Calculated properties

At the r²SCAN level, an ultrathin sheet of In2 Se1 Te1 (biaxial strain ε$_∥$ = -1%) shows an electron band mass of 0.46 m0.